## WAlO4 in Cmmm
AM05 results
density of states within about 0.4 eV of the Fermi level: 0.199 states/eV per atom

## HfW2TiSi4 in Pm
DFT (PBEsol) results
density of states within about 0.4 eV of the Fermi level: 0.450 states/eV per atom

## SrCuSi2 in P21/m, no. 11
BLYP results
density of states within about 0.4 eV of the Fermi level: 0.334 states/eV per atom

## Sr2Au2Ge3 in P21/m, no. 11, Ge-site Si (9-fold site), 1 in 12
hybrid DFT (HSE06) results
density of states within about 0.4 eV of the Fermi level: 0.262 states/eV per atom

## Fe6CoGe in P4/mmm, no. 123, neutral antisite Ge on the Co sublattice, 32-atom cell
DFT (PBEsol) results
density of states within about 0.4 eV of the Fermi level: 0.881 states/eV per atom
spin polarisation near the Fermi level: -18.17 %
net spin moment of the cell: 54.9 μB
largest spin moment on one atom: 2.450 μB

## SrY2Sn9 in P4/mmm
DFT (PBEsol) results
density of states within about 0.4 eV of the Fermi level: 0.469 states/eV per atom

## AgSn4Sb5 in I4/mmm, no. 139, neutral antisite Ag on the Sn sublattice (site 1 of 2), 50-atom cell
r²SCAN-L results
density of states within about 0.4 eV of the Fermi level: 0.494 states/eV per atom

## L12 TiPt3
DFT (r2SCAN) results
density of states within about 0.4 eV of the Fermi level: 0.681 states/eV per atom

## CaCu4P2 in R-3m, no. 166, Cu-site Co (6-fold site), 1 in 16
DFT (r2SCAN) results
density of states within about 0.4 eV of the Fermi level: 0.272 states/eV per atom

## La3Pt8Ni in R-3m, no. 166
SOGGA results
density of states within about 0.4 eV of the Fermi level: 0.687 states/eV per atom

## Au2CuSn3 in C2/m, no. 12
DFT (PBEsol) results
density of states within about 0.4 eV of the Fermi level: 0.366 states/eV per atom
shear modulus (Hill average): 27.43 GPa
Young's modulus (Hill average): 74.81 GPa
Poisson's ratio (Hill average): 0.364
longitudinal speed of sound in a polycrystal: 3.463 km/s
transverse speed of sound in a polycrystal: 1.603 km/s

## SrCa2YPt in P4/mmm, no. 123, neutral Y-site vacancy, 30-atom cell
r²SCAN+D3(BJ) results
density of states within about 0.4 eV of the Fermi level: 0.818 states/eV per atom

## LuScV3O8 in Cm, no. 8
DFT (PBEsol) results
density of states within about 0.4 eV of the Fermi level: 0.493 states/eV per atom
spin polarisation near the Fermi level: 79.36 %
largest spin moment on one atom: 1.580 μB

## Co3Pt13 in Amm2, no. 38, neutral Pt-site vacancy (site 2 of 7), 32-atom cell
TM results
density of states within about 0.4 eV of the Fermi level: 1.161 states/eV per atom
spin polarisation near the Fermi level: -25.13 %
net spin moment of the cell: 19.61 μB
largest spin moment on one atom: 2.209 μB

## VMo4 in R-3m, no. 166, vanadium-site Nb, 1 in 7
r²SCAN+SOC results
density of states within about 0.4 eV of the Fermi level: 0.522 states/eV per atom

## Hf2ZrV2Se10 in C2/m, no. 12, Se-site P (next to 2 Hf and 1 V), 10% P
optB86b-vdW results
density of states within about 0.4 eV of the Fermi level: 0.457 states/eV per atom
spin polarisation near the Fermi level: 41.26 %
net spin moment of the cell: 1.198 μB
largest spin moment on one atom: 1.176 μB

## PtCu3 in Pm-3m
DFT (PBEsol) results
density of states within about 0.4 eV of the Fermi level: 0.508 states/eV per atom

## Nb3WCr8 in P3m1, Zr substituting for Nb (next to 12 Cr, 3 Nb and 1 W), 1 in 9
optB88-vdW results
density of states within about 0.4 eV of the Fermi level: 1.233 states/eV per atom

## cubic BaFeO3, O-site B, 1 in 24
r²SCAN+rVV10 results
density of states within about 0.4 eV of the Fermi level: 0.105 states/eV per atom
spin polarisation near the Fermi level: -26.28 %
net spin moment of the cell: 34.99 μB
largest spin moment on one atom: 3.841 μB

## ordered Sn0.5Ge0.4Si0.1 in Cm, no. 8, Sn-site Sb (site 5 of 5), 10% Sb
DFT (PBEsol) results
density of states within about 0.4 eV of the Fermi level: 0.249 states/eV per atom

## La4RhIn in C2/c, Cd substituting for In, 1 in 4
DFT (PBEsol) results
density of states within about 0.4 eV of the Fermi level: 1.075 states/eV per atom

## Zr4RhCo in I422, no. 97
hybrid DFT (HSE06) results
density of states within about 0.4 eV of the Fermi level: 0.890 states/eV per atom

## Bi2Te3-type indium(III) telluride
DFT (LDA) results
density of states within about 0.4 eV of the Fermi level: 0.381 states/eV per atom

## AuSn3Sb2 in I4/mmm, no. 139, Sn-site Ge (next to 4 Au and 2 Sb), 1 in 15
optB88-vdW results
density of states within about 0.4 eV of the Fermi level: 0.466 states/eV per atom